Simulation summary

## LaCu4Al (space group Cmmm, no. 65), (010) surface
r²SCAN results
surface energy: 1.28 J/m^2

## Sr4HfO6 (space group R-3c, no. 167), (21-31) surface
r²SCAN results
surface energy: 1.03 J/m^2